Calculated properties

Calculations on O in fcc Rh: grain-boundary diffusion, Σ9 (221)[1-10] symmetric tilt with PBEsol (remark: the same calculation in r2SCAN missed its lab check) yield an oxygen interstitial migration energy in the [1-10] direction of 0.18 eV and an oxygen interstitial migration energy in the [11-4] direction of 1.74 eV.
Calculations on ML α-In2Se3 (biaxial strain ε = -1%, relaxation started from a polar configuration, tetrahedrally coordinated metal below and octahedrally coordinated metal above) with r²SCAN+rVV10 (remark: not checked against measurements; another form is lower than the polar one) yield a computed electronic band gap of 1.2 eV.
Calculations on an O atom (bonded to 1 In, 1 Ga and 1 Zn at 1.88 to 2.22 Å) in amorphous InGaZnO4 of low density (5.24 g/cm³) (defect-free, quenched sample 1) with LAK on r²SCAN geometries (remark: such values missed their lab check; a learned potential made the glass; the sign means little, as η is near 1) yield a ¹⁷O quadrupole coupling constant (C_Q) of -5.01 MHz.
With DD-PBE0, we obtain for O_i in a-Ga-Zn-O (Ga:Zn = 1:5) (at a site where it rests at charge 0 as a peroxide ion, with O bonded to Ga at 1.93 Å, Zn at 2.03 Å, Zn at 2.18 Å, and O bonded to Zn at 2.07 Å, Ga at 2.25 Å) (remark: a learned potential made the glass; not checked against measurements, and a related check on crystals missed; a single hole may be bound too weakly; one site in one model) an effective U of the defect of -0.25 eV.
Calculations on the homogeneous gas reaction MoO2I2 + SiCl2 → MoO2(SiCl2I)I (bond insertion) with ωB97X-D3(BJ) (remark: a species has a lower, rearranged form) yield a separation in the product of the molybdenum and iodine atoms whose bond was cleaved of 3.86 Å, a residual Mo···I Mayer bond order in the product after cleavage of that bond of 0.08, a length of the new molybdenum–silicon bond in the reaction product of 2.52 Å, a Mayer bond order of the new Mo-Si bond in the product of 0.88, a length of the new silicon–iodine bond in the reaction product of 2.40 Å and a Mayer bond order of the new Si-I bond in the product of 1.19.
Calculations on AlHMe2 adsorbed on Si(100)-(2×1), with one H on each dimer atom (associative (non-dissociative) adsorption at 0.85 nm⁻²) with rev-vdW-DF2//r²SCAN+rVV10 (remark: not checked against measurements; counts from the monomer, though the vapour can be largely dimers; at best metastable, as a reacted form is lower in r2SCAN+rVV10) yield an adsorption energy (negative if bound) of -0.65 eV.
With r²SCAN+rVV10, we obtain for the 180° wall between polar domains on the (11-20) plane of wurtzite ZnSe (armchair IDB) (remark: not checked against measurements) a domain wall energy of 177.2 mJ/m², an Ea for one-step motion of the whole domain wall, per unit area of 125.2 mJ/m², a threshold field for barrier-free displacement of the whole domain wall at 0 K of 24 MV/cm and a difference in polarization between the domains on either side of the wall of 116.6 μC/cm².
Calculations on a Si atom (in SiH; bonded to H, and to 4 Mo of the surface) of reacted SiH4 (split into SiH (on Mo) and 3 × H (on Mo)) on bare Mo(110) (coverage 0.89 per nm²) with RPBE ΔSCF on r²SCAN+rVV10 geometries (remark: not checked against measurements; other products may be lower) yield an EB(Si 2p3/2) + Φ(adsorbate-free surface) − EB(Si 2p3/2 of Si bonded to 4 H in gas-phase SiH4) of -3.66 eV.
Calculations on the gas-phase reaction SiH3(NMe2) + NH3 → SiH3(NH2) + HNMe2 with transition-state theory on CCSD(T)//PBE0-D3(BJ) (remark: not checked against measurements; the barrier from the reactants' complex may be much higher) yield a log10 k_eff (s⁻¹) per molecule at 100 Pa co-reactant pressure and 200 °C of -10.6, a log10 k_eff (s⁻¹) per molecule at 100 Pa co-reactant pressure and 300 °C of -8.4 and a log10 k_eff (s⁻¹) per molecule at 100 Pa co-reactant pressure and 400 °C of -6.9.
With r²SCAN+rVV10, we obtain for the reaction CH3S* → CH3* + S* at a full inhibitor layer of methanethiol (bound by MeSH → CH3S* + ½ H2; 6.1 per nm²) on clean Cu(111) (lateral cell area: 1.48 nm²) (remark: this method missed its lab check on layers' densities and losses; other bonds change too; the products may lie far above their lowest places) a ΔEr (products adsorbed on the surface) of 0.41 eV.
With harmonic transition-state theory on optB88-vdW//rev-vdW-DF2, we obtain for the elementary step CH3CHC(O)CHC* + * → CH2CHC(O)CHC* + H* on Ru(0001) (remark: the same calculation in rev-vdW-DF2 missed its lab check on barriers) a log10 kf(200 °C) in s⁻¹ of 8.6, a log10 kf(300 °C) in s⁻¹ of 9.3, a log10 kf(400 °C) in s⁻¹ of 9.8 and a log10(k_rev/s⁻¹) at 300 °C, per site at unit coverages of 5.7.
Calculations on Al–F bond cleavage in adsorbed Al(CH3CH(CH2)CH3)F to give adsorbed Al(CH3CH(CH2)CH3) and F on Al/Rh-terminated RhAl(110) with rev-vdW-DF2 (remark: this method missed its lab check) yield an energy barrier for the surface reaction from the adsorbed initial state of 0.76 eV.
Calculations on H2O adsorbed on bare bixbyite In2O3(111) (coverage 0.56 per nm², intact) with HSE06-D3//r²SCAN+rVV10 yield an adsorption energy (negative if bound) of -0.92 eV.
Calculations on the gas-phase dissociative electron attachment e⁻ + GeMe2(vinyl) → GeMe(vinyl) + CH3⁻ with ωB97M-V//ωB97X-D3(BJ) (remark: not checked against measurements) yield an Eth (thermochemical, 0 K) of 1.89 eV.
With PBEsol + Boltzmann transport with electron-phonon scattering, we obtain for PtPb (P63/mmc) (remark: the same calculation in r2SCAN missed its lab check) a phonon-limited electrical resistivity along a at 295 K of 13.1 uOhm cm, a ρph along the c axis at 295 K of 27.6 uOhm cm, a phonon-limited electrical resistivity at 295 K from the direction-averaged conductivity of 15.8 uOhm cm and an electron mean free path λ at 295 K, from the ρλ product and the phonon-limited resistivity of 6.18 nm.
Calculations on the gas-phase ion-pair formation e⁻ + AlMe(acac) → Al(acac)⁺ + CH3⁻ + e⁻ (acac: acetylacetonato) with B2GP-PLYP-D3(BJ)//ωB97X-D3(BJ) (remark: not checked against measurements) yield an Eth (thermochemical, 0 K) of 8.62 eV.